Calculated properties

## pristine Mo(110), C atom (bonded to 3 H and S) of intact adsorbed MeSH, coverage 0.89 per nm²
RPBE ΔSCF on r2SCAN+rVV10 geometries results
remark: its lab check passed, but had no case like this; at best metastable, as a reacted form is lower
core-level C 1s binding energy (from the Fermi level, calibrated to one measured line): 285.06 eV

## α-cristobalite SiO<sub>2</sub>(101) surface with 4.9 single silanol groups per nm², C atom (in C12H31MoN4; bonded to N and 3 C; C-N 1.44 Å, C-C 1.54 Å) of the adsorbed product of the step O-H* + Mo(NtBu)2(NMe2)2 → O-Mo(NtBu)(NHtBu)(NMe2)2*, coverage 0.61 per nm²
PBEsol ΔSCF on r2SCAN+rVV10 geometries results
remark: its lab check passed, but had no case like this; the product may have lower forms
core-level C 1s binding energy (from the vacuum level of the adsorbate-free surface, calibrated to one measured line): 292.06 eV

## bare α-Al2O3(0001), C atom (bonded to H and 2 C) of intact adsorbed hexafluoroacetylacetone (enol), coverage 0.73 per nm²
HSE06 ΔSCF on r2SCAN+rVV10 geometries results
remark: its lab check passed, but had no case like this; at best metastable, as a reacted form is lower; a bond of the surface opens
core-level C 1s binding energy (from the vacuum level of the adsorbate-free surface, calibrated to one measured line): 290.18 eV

## (0001) face of ruthenium with 25% of its hcp hollows filled by oxygen in a 2×2 superstructure, C atom (bonded to 3 H and Ga; C-Ga 2.03 Å) of intact adsorbed GaMe3, coverage 0.99 per nm²
r2SCAN ΔSCF on r2SCAN+rVV10 geometries results
remark: its lab check passed, but had no case like this; at best metastable, as a reacted form is lower
core-level C 1s binding energy (from the Fermi level, calibrated to one measured line): 282.79 eV

## pristine Al(111), C atom (bonded to H and 2 C; one of 5 alike) of intact adsorbed aniline, coverage 0.91 per nm²
r2SCAN ΔSCF on r2SCAN+rVV10 geometries results
remark: its lab check passed, but had no case like this
core-level C 1s binding energy (from the Fermi level, calibrated to one measured line): 284.83 eV

## hydroxylated monoclinic HfO2(-111), with 2.3 terminal OH and 2.3 bridging OH per nm², C atom (bonded to H, O and C, and to O of the surface) of intact adsorbed MeCHO, coverage 0.76 per nm²
HSE06 ΔSCF on r2SCAN+rVV10 geometries results
remark: its lab check passed, but had no case like this; a bond of the surface opens
core-level C 1s binding energy (from the vacuum level of the adsorbate-free surface, calibrated to one measured line): 292.52 eV

## pristine Cu(111), C atom (in CH3; bonded to 3 H, and to 3 Cu of the surface) of reacted ZnMe2 (split into CH3Zn (on Cu) and CH3 (on Cu)), coverage 1.14 per nm²
RPBE ΔSCF on r2SCAN+rVV10 geometries results
remark: its lab check passed, but had no case like this; other products may be lower
core-level C 1s binding energy (from the Fermi level, calibrated to one measured line): 283.70 eV

## bare Si(100), with buckled dimers (p(2×2)), C atom (in C2H6B; bonded to 3 H and B; one of 2 alike) of reacted BMe3 (split into C2H6B (on Si) and CH3 (on Si)), coverage 0.85 per nm²
r2SCAN ΔSCF on r2SCAN+rVV10 geometries results
remark: its lab check passed, but had no case like this; other products may be lower
core-level C 1s binding energy (from the vacuum level of the adsorbate-free surface, calibrated to one measured line): 289.24 eV